r²SCAN predicts that YScAgIn in F-43m (remark: metallic, and in good metals electrons carry most of the heat) has an electronic heat conductivity λe at 300 K by the Wiedemann–Franz–Lorenz law of 15 W/(m·K), a Pugh's ratio B/G of 2.22, a longitudinal elastic wave velocity (vl) of 4.32 km s⁻¹, a transverse acoustic velocity of 2.29 km s⁻¹, an average sound velocity of 2.56 km s⁻¹, a TD of 267 K and a glass limit of κ_lat of 0.61 W/(m·K). r²SCAN gives tetragonal intermetallic NiRh2Ga3 in P4/mmm (remark: metallic, and in good metals electrons carry most of the heat) an electronic heat conductivity λe at 300 K by the Wiedemann–Franz–Lorenz law of 30 W/(m·K), a Pugh's ratio B/G of 3.35, a longitudinal elastic wave velocity (vl) of 5.24 km s⁻¹, a transverse acoustic velocity of 2.42 km s⁻¹, an average sound velocity of 2.73 km s⁻¹, a TD of 345 K and a glass limit of κ_lat of 1.0 W/(m·K). r²SCAN gives thiospinel Rh2CuS4 (remark: metallic, and in good metals electrons carry most of the heat) an electronic heat conductivity λe at 300 K by the Wiedemann–Franz–Lorenz law of 3.5 W/(m·K), a Pugh's ratio B/G of 3.31, a longitudinal elastic wave velocity (vl) of 5.49 km s⁻¹, a transverse acoustic velocity of 2.54 km s⁻¹, an average sound velocity of 2.87 km s⁻¹, a TD of 333 K and a glass limit of κ_lat of 0.90 W/(m·K). r²SCAN predicts that tetragonal intermetallic Zr2TiGa in P4/mmm (remark: metallic, and in good metals electrons carry most of the heat) has an electronic thermal conductivity at 300 K from the Wiedemann–Franz law (PBEsol) of 21 W/(m·K), a Pugh's ratio B/G of 2.17, a longitudinal elastic wave velocity (vl) of 5.08 km s⁻¹, a transverse acoustic velocity of 2.72 km s⁻¹, an average sound velocity of 3.03 km s⁻¹, a TD of 335 K and a glass limit of κ_lat of 0.81 W/(m·K). r²SCAN gives orthorhombic zirconium iridium nitride Zr3IrN in Cmcm (remark: metallic, and in good metals electrons carry most of the heat) an electronic heat conductivity λe at 300 K by the Wiedemann–Franz–Lorenz law of 16 W/(m·K), a Pugh's ratio B/G of 2.22, a longitudinal elastic wave velocity (vl) of 5.59 km s⁻¹, a transverse acoustic velocity of 2.96 km s⁻¹, an average sound velocity of 3.31 km s⁻¹, a TD of 384 K and a glass limit of κ_lat of 0.97 W/(m·K). r²SCAN gives tetragonal intermetallic HfZrSn in P4/nmm (remark: metallic, and in good metals electrons carry most of the heat) an electronic heat conductivity λe at 300 K by the Wiedemann–Franz–Lorenz law of 17 W/(m·K), a Pugh's ratio B/G of 2.88, a longitudinal elastic wave velocity (vl) of 4.11 km s⁻¹, a transverse acoustic velocity of 2.00 km s⁻¹, an average sound velocity of 2.25 km s⁻¹, a TD of 236 K and a glass limit of κ_lat of 0.56 W/(m·K). r²SCAN predicts that trigonal Ti4CSb2P in P-3m1 (remark: metallic, and in good metals electrons carry most of the heat) has an electronic thermal conductivity at 300 K from the Wiedemann–Franz law (PBEsol) of 14 W/(m·K), a Pugh's ratio B/G of 4.04, a longitudinal elastic wave velocity (vl) of 5.45 km s⁻¹, a transverse acoustic velocity of 2.35 km s⁻¹, an average sound velocity of 2.66 km s⁻¹, a TD of 311 K and a glass limit of κ_lat of 0.88 W/(m·K). r²SCAN predicts that HfTi2P in Cmcm (remark: metallic, and in good metals electrons carry most of the heat) has an electronic heat conductivity λe at 300 K by the Wiedemann–Franz–Lorenz law of 18 W/(m·K), a Pugh's ratio B/G of 1.75, a longitudinal elastic wave velocity (vl) of 5.91 km s⁻¹, a transverse acoustic velocity of 3.36 km s⁻¹, an average sound velocity of 3.74 km s⁻¹, a TD of 437 K and a glass limit of κ_lat of 1.1 W/(m·K). r²SCAN gives tetragonal intermetallic CaMgGa3 in I-4m2 (remark: metallic, and in good metals electrons carry most of the heat) an electronic heat conductivity λe at 300 K by the Wiedemann–Franz–Lorenz law of 51 W/(m·K), a Pugh's ratio B/G of 1.33, a longitudinal elastic wave velocity (vl) of 5.03 km s⁻¹, a transverse acoustic velocity of 3.08 km s⁻¹, an average sound velocity of 3.40 km s⁻¹, a TD of 369 K and a glass limit of κ_lat of 0.83 W/(m·K). r²SCAN predicts that orthorhombic intermetallic Ca3Pd2Ga2 in Pbcm (remark: metallic, and in good metals electrons carry most of the heat) has an electronic thermal conductivity at 300 K from the Wiedemann–Franz law (PBEsol) of 12 W/(m·K), a Pugh's ratio B/G of 2.15, a longitudinal elastic wave velocity (vl) of 4.38 km s⁻¹, a transverse acoustic velocity of 2.35 km s⁻¹, an average sound velocity of 2.62 km s⁻¹, a TD of 276 K and a glass limit of κ_lat of 0.63 W/(m·K). r²SCAN gives tetragonal hafnium rhodium zinc silicide HfRh4Zn2Si in P4/mmm (remark: metallic, and in good metals electrons carry most of the heat) an electronic heat conductivity λe at 300 K by the Wiedemann–Franz–Lorenz law of 48 W/(m·K), a Pugh's ratio B/G of 2.56, a longitudinal elastic wave velocity (vl) of 5.42 km s⁻¹, a transverse acoustic velocity of 2.74 km s⁻¹, an average sound velocity of 3.08 km s⁻¹, a TD of 381 K and a glass limit of κ_lat of 1.0 W/(m·K). r²SCAN gives Hf4AuGeN2 in P-6m2 (remark: metallic, and in good metals electrons carry most of the heat) an electronic heat conductivity λe at 300 K by the Wiedemann–Franz–Lorenz law of 17 W/(m·K), a Pugh's ratio B/G of 2.07, a longitudinal elastic wave velocity (vl) of 4.76 km s⁻¹, a transverse acoustic velocity of 2.58 km s⁻¹, an average sound velocity of 2.87 km s⁻¹, a TD of 343 K and a glass limit of κ_lat of 0.89 W/(m·K). r²SCAN predicts that orthorhombic Ru2GeSb in Pmc21 (remark: metallic, and in good metals electrons carry most of the heat) has an electronic heat conductivity λe at 300 K by the Wiedemann–Franz–Lorenz law of 8.4 W/(m·K), a Pugh's ratio B/G of 1.93, a longitudinal elastic wave velocity (vl) of 5.28 km s⁻¹, a transverse acoustic velocity of 2.92 km s⁻¹, an average sound velocity of 3.25 km s⁻¹, a TD of 380 K and a glass limit of κ_lat of 0.95 W/(m·K). r²SCAN predicts that tetragonal scandium cobalt aluminum germanide Sc2CoAl4Ge2 in I4/mmm (remark: metallic, and in good metals electrons carry most of the heat) has an electronic heat conductivity λe at 300 K by the Wiedemann–Franz–Lorenz law of 32 W/(m·K), a Pugh's ratio B/G of 1.50, a longitudinal elastic wave velocity (vl) of 6.71 km s⁻¹, a transverse acoustic velocity of 3.98 km s⁻¹, an average sound velocity of 4.41 km s⁻¹, a TD of 513 K and a glass limit of κ_lat of 1.2 W/(m·K). r²SCAN gives AuCu3-type Tl3La (remark: metallic, and in good metals electrons carry most of the heat) an electronic heat conductivity λe at 300 K by the Wiedemann–Franz–Lorenz law of 33 W/(m·K), a Pugh's ratio B/G of 2.34, a longitudinal elastic wave velocity (vl) of 2.70 km s⁻¹, a transverse acoustic velocity of 1.41 km s⁻¹, an average sound velocity of 1.58 km s⁻¹, a TD of 153 K and a glass limit of κ_lat of 0.33 W/(m·K). r²SCAN gives orthorhombic intermetallic HfPt2 in Cmcm (remark: metallic, and in good metals electrons carry most of the heat) an electronic heat conductivity λe at 300 K by the Wiedemann–Franz–Lorenz law of 23 W/(m·K), a Pugh's ratio B/G of 3.78, a longitudinal elastic wave velocity (vl) of 3.83 km s⁻¹, a transverse acoustic velocity of 1.69 km s⁻¹, an average sound velocity of 1.91 km s⁻¹, a TD of 221 K and a glass limit of κ_lat of 0.60 W/(m·K). r²SCAN predicts that tetragonal intermetallic PrZn2Al2 in I4/mmm (remark: metallic, and in good metals electrons carry most of the heat) has an electronic heat conductivity λe at 300 K by the Wiedemann–Franz–Lorenz law of 57 W/(m·K), a Pugh's ratio B/G of 1.50, a longitudinal elastic wave velocity (vl) of 5.32 km s⁻¹, a transverse acoustic velocity of 3.16 km s⁻¹, an average sound velocity of 3.50 km s⁻¹, a TD of 389 K and a glass limit of κ_lat of 0.90 W/(m·K). r²SCAN predicts that Ir3InAl2 in P4/mmm (remark: metallic, and in good metals electrons carry most of the heat) has an electronic heat conductivity λe at 300 K by the Wiedemann–Franz–Lorenz law of 140 W/(m·K), a Pugh's ratio B/G of 2.18, a longitudinal elastic wave velocity (vl) of 5.07 km s⁻¹, a transverse acoustic velocity of 2.70 km s⁻¹, an average sound velocity of 3.02 km s⁻¹, a TD of 368 K and a glass limit of κ_lat of 0.98 W/(m·K). r2SCAN+rVV10 gives tetragonal strontium iridium silicide SrIrSi in P4/nmm (remark: metallic, and in good metals electrons carry most of the heat) a r²SCAN Wiedemann-Franz electronic thermal conductivity κel at 300 K of 32 W/(m·K), a Pugh's ratio B/G of 1.17, a longitudinal elastic wave velocity (vl) of 3.67 km s⁻¹, a transverse acoustic velocity of 2.32 km s⁻¹, an average sound velocity of 2.55 km s⁻¹, a TD of 263 K and a glass limit of κ_lat of 0.56 W/(m·K). r²SCAN predicts that monoclinic Sc4SiTe3 in P2/c (remark: metallic, and in good metals electrons carry most of the heat) has an electronic heat conductivity λe at 300 K by the Wiedemann–Franz–Lorenz law of 21 W/(m·K), a Pugh's ratio B/G of 1.64, a longitudinal elastic wave velocity (vl) of 4.91 km s⁻¹, a transverse acoustic velocity of 2.85 km s⁻¹, an average sound velocity of 3.16 km s⁻¹, a TD of 324 K and a glass limit of κ_lat of 0.70 W/(m·K). r²SCAN gives tetragonal intermetallic SrZn2Al2 in I4/mmm (remark: metallic, and in good metals electrons carry most of the heat) an electronic heat conductivity λe at 300 K by the Wiedemann–Franz–Lorenz law of 69 W/(m·K), a Pugh's ratio B/G of 1.88, a longitudinal elastic wave velocity (vl) of 4.77 km s⁻¹, a transverse acoustic velocity of 2.66 km s⁻¹, an average sound velocity of 2.96 km s⁻¹, a TD of 320 K and a glass limit of κ_lat of 0.74 W/(m·K). r²SCAN gives hexagonal scandium nitride Sc2N in P63mc (remark: metallic, and in good metals electrons carry most of the heat) an electronic heat conductivity λe at 300 K by the Wiedemann–Franz–Lorenz law of 18 W/(m·K), a Pugh's ratio B/G of 1.96, a longitudinal elastic wave velocity (vl) of 6.99 km s⁻¹, a transverse acoustic velocity of 3.85 km s⁻¹, an average sound velocity of 4.29 km s⁻¹, a TD of 507 K and a glass limit of κ_lat of 1.3 W/(m·K). r²SCAN gives hexagonal titanium silicide Ti2Si in P-62m (remark: metallic, and in good metals electrons carry most of the heat) an electronic heat conductivity λe at 300 K by the Wiedemann–Franz–Lorenz law of 26 W/(m·K), a Pugh's ratio B/G of 1.66, a longitudinal elastic wave velocity (vl) of 7.79 km s⁻¹, a transverse acoustic velocity of 4.50 km s⁻¹, an average sound velocity of 5.00 km s⁻¹, a TD of 595 K and a glass limit of κ_lat of 1.5 W/(m·K). r²SCAN predicts that YPd2Si2 in I4/mmm (remark: metallic, and in good metals electrons carry most of the heat) has an electronic heat conductivity λe at 300 K by the Wiedemann–Franz–Lorenz law of 52 W/(m·K), a Pugh's ratio B/G of 2.38, a longitudinal elastic wave velocity (vl) of 5.62 km s⁻¹, a transverse acoustic velocity of 2.91 km s⁻¹, an average sound velocity of 3.26 km s⁻¹, a TD of 378 K and a glass limit of κ_lat of 0.96 W/(m·K). r²SCAN predicts that orthorhombic terbium nickel carbide TbNiC2 in Amm2 (remark: metallic, and in good metals electrons carry most of the heat) has an electronic heat conductivity λe at 300 K by the Wiedemann–Franz–Lorenz law of 11 W/(m·K), a Pugh's ratio B/G of 1.61, a longitudinal elastic wave velocity (vl) of 6.13 km s⁻¹, a transverse acoustic velocity of 3.57 km s⁻¹, an average sound velocity of 3.96 km s⁻¹, a TD of 513 K and a glass limit of κ_lat of 1.4 W/(m·K). r²SCAN gives NdRhSi2 in Cmcm (remark: metallic, and in good metals electrons carry most of the heat) an electronic heat conductivity λe at 300 K by the Wiedemann–Franz–Lorenz law of 23 W/(m·K), a Pugh's ratio B/G of 2.50, a longitudinal elastic wave velocity (vl) of 5.36 km s⁻¹, a transverse acoustic velocity of 2.74 km s⁻¹, an average sound velocity of 3.07 km s⁻¹, a TD of 345 K and a glass limit of κ_lat of 0.86 W/(m·K). r²SCAN gives hexagonal intermetallic CaCu4Ga in P-6m2 (remark: metallic, and in good metals electrons carry most of the heat) an electronic heat conductivity λe at 300 K by the Wiedemann–Franz–Lorenz law of 84 W/(m·K), a Pugh's ratio B/G of 2.33, a longitudinal elastic wave velocity (vl) of 4.87 km s⁻¹, a transverse acoustic velocity of 2.55 km s⁻¹, an average sound velocity of 2.85 km s⁻¹, a TD of 342 K and a glass limit of κ_lat of 0.90 W/(m·K). r²SCAN gives Ti3SnC2 MAX phase in P63/mmc (remark: metallic, and in good metals electrons carry most of the heat) an electronic heat conductivity λe at 300 K by the Wiedemann–Franz–Lorenz law of 47 W/(m·K), a Pugh's ratio B/G of 1.39, a longitudinal elastic wave velocity (vl) of 7.48 km s⁻¹, a transverse acoustic velocity of 4.54 km s⁻¹, an average sound velocity of 5.01 km s⁻¹, a TD of 631 K and a glass limit of κ_lat of 1.6 W/(m·K). r²SCAN gives tetragonal zirconium ruthenium rhodium boride ZrRuRh2B in P4/mmm (remark: metallic, and in good metals electrons carry most of the heat) an electronic heat conductivity λe at 300 K by the Wiedemann–Franz–Lorenz law of 20 W/(m·K), a Pugh's ratio B/G of 2.03, a longitudinal elastic wave velocity (vl) of 6.39 km s⁻¹, a transverse acoustic velocity of 3.49 km s⁻¹, an average sound velocity of 3.89 km s⁻¹, a TD of 482 K and a glass limit of κ_lat of 1.3 W/(m·K). r²SCAN gives hexagonal Zr4C2AsS in P-6m2 (remark: metallic, and in good metals electrons carry most of the heat) an electronic heat conductivity λe at 300 K by the Wiedemann–Franz–Lorenz law of 23 W/(m·K), a Pugh's ratio B/G of 1.51, a longitudinal elastic wave velocity (vl) of 7.07 km s⁻¹, a transverse acoustic velocity of 4.19 km s⁻¹, an average sound velocity of 4.64 km s⁻¹, a TD of 549 K and a glass limit of κ_lat of 1.4 W/(m·K). r²SCAN predicts that Sc2RuIr in P4/mmm (remark: metallic, and in good metals electrons carry most of the heat) has an electronic heat conductivity λe at 300 K by the Wiedemann–Franz–Lorenz law of 190 W/(m·K), a Pugh's ratio B/G of 2.13, a longitudinal elastic wave velocity (vl) of 5.29 km s⁻¹, a transverse acoustic velocity of 2.84 km s⁻¹, an average sound velocity of 3.17 km s⁻¹, a TD of 372 K and a glass limit of κ_lat of 0.95 W/(m·K). r2SCAN+rVV10 predicts that rhombohedral indium telluride In3Te2 in R-3m (remark: metallic, and in good metals electrons carry most of the heat) has a r²SCAN Wiedemann-Franz electronic thermal conductivity κel at 300 K of 23 W/(m·K), a Pugh's ratio B/G of 1.81, a longitudinal elastic wave velocity (vl) of 3.13 km s⁻¹, a transverse acoustic velocity of 1.76 km s⁻¹, an average sound velocity of 1.96 km s⁻¹, a TD of 187 K and a glass limit of κ_lat of 0.38 W/(m·K).